Simulation summary

| compound | symmetry | system | method | work function φ [eV] |
|---|---|---|---|---|
| Y2CuSe | Cmcm | (100) surface, 15.4 Å film | r2SCAN+D3(BJ) | 2.85 |
| Zn2SnAs3 | Cc, #9 | (010) slab, thickness t = 18.3 Å | DFT-r2SCAN | 5.49 |